First-principles data

Within ωB97X-D3(BJ), gaseous Ta(CH2SiMe3)Cl4⁺ (doublet, cation of: tetrachloro(trimethylsilylmethyl)tantalum) (remark: the ion is at best metastable) is found to have a most positive spin population of an individual chlorine atom from Hirshfeld analysis of 0.06.